Calculated properties

tantalum chromium carbide Ta3CrC2 [P63/mmc, no. 194] / DFT (PBEsol) / density of states within about 0.4 eV of the Fermi level: 0.594 states/eV per atom